Computed values

With r2SCAN, we obtain for the Co_Cu + H_i defect complex in cubic Cu (copper) (Fm-3m) (108-site supercell, pair separation 1.63 Å, 3 common host neighbors, H coordinated by 3 Cu) (remark: not checked against measurements; the functionals find different magnetic states; a lower filling of the d orbitals may be missing) a binding energy Eb (positive values indicate an attractive interaction) of -0.140 eV.